Calculated properties

Crystal	Space group	Case	Method	Ionisation energy [eV]	experiment
TaON	C2/m	(100) surface, ending in N over Ta, from the bulk band edges	r2SCAN	7.06	-
Sr(N3)2	Fddd	(001) surface, ending in half a plane of N over Sr, from the bulk band edges	HSE06	8.17	-
FeC6H2O4N2·2H2O	P-1	(010) surface, ending in H over O, H and O, from the bulk band edges	r²SCAN+rVV10	4.73	-
NaOH	P21/m	(110) surface, ending in H over NaO, from the bulk band edges	HSE06	4.84	-
CoC2O4·2H2O	C2/c	(20-1) surface, ending in 2 H over O, from the bulk band edges	HSE06	6.04	-
KOH·4H₂O	P2₁/c, monoclinic	(100) slab, top layer H, then OH₂, from the bulk band edges	HSE06	6.56	-
NbVO4	C2/m	(110) surface, ending in O over O and V, from the bulk band edges	HSE06	6.16	-
Cu2ZnSiSe3S	Cm	(11-1) surface, ending in Cu over Se, from the bulk band edges	r2SCAN	5.40	-
KNbO3	Amm2	(100) surface, ending in half a plane of KO over NbO2, from the bulk band edges	HSE06	5.66	-
C₈H₆Br₂CdN₄	Cmcm, orthorhombic	(011) slab, top layer 2 H, then 4 H, from the bulk band edges	r²SCAN+rVV10	6.50	-
ferroelectric lithium metatantalate	R3c, rhombohedral	(101̄0) slab, top layer O, then LiTaO, from the bulk band edges	HSE06	8.80	-
Ba₃MgTa₂O₉ (barium magnesium tantalum oxide)	P3̄m1, trigonal	(011̄2) slab, top layer a half layer of O, then BaTaO, from the bulk band edges	HSE06	6.47	-
Ba4Ti3O10	I4/mmm	(001) surface, ending in BaO over TiO2, from the bulk band edges	HSE06	3.77	-
BaZnOS (barium zinc oxysulfide)	Cmcm, orthorhombic	(100) slab, top layer BaZnOS, then BaZnOS, from the bulk band edges	r2SCAN	4.52	-
Zn₄O₃S	I4̄2m, tetragonal	(001) slab, top layer a half layer of Zn, then 2 O, from the bulk band edges	r2SCAN	5.51	-
Sr₂InIrO₆	P2₁/c, monoclinic	(010) slab, top layer O, then O, from the bulk band edges	HSE06	5.85	-
Sc₂VO₄(AsO₄)	I4̄m2, tetragonal	(110) slab, top layer 2 O, then ScV, from the bulk band edges	r2SCAN	8.36	-
rock-salt zinc monoxide	Fm3̄m, cubic	(210) slab, top layer ZnO, then ZnO, from the bulk band edges	HSE06	6.07	ZnO (P63mc): ionisation energy 8 eV (approximate)
Cu₃TeS₃Cl	R3m, rhombohedral	(112̄0) slab, top layer Cu, then 2 S, from the bulk band edges	HSE06	6.18	-
BaTeS₃	Pnma, orthorhombic	(011) slab, top layer a half layer of Te, then S, from the bulk band edges	r²SCAN+rVV10	5.55	-
GaAlTeO6	P42nm	(101) surface, ending in O over Ga, O, O and Te, from the bulk band edges	HSE06	8.23	-
Sr2Al2O5	Ima2	(110) surface, ending in half a plane of Al over SrO, from the bulk band edges	r2SCAN	3.89	-
RuAsTe	P21/c	(010) surface, ending in As over Te, from the bulk band edges	HSE06	5.59	-
Pd(SeO₃)₂	P2₁/c, monoclinic	(010) slab, top layer O, then O, Se, O and Pd, from the bulk band edges	r2SCAN	9.35	-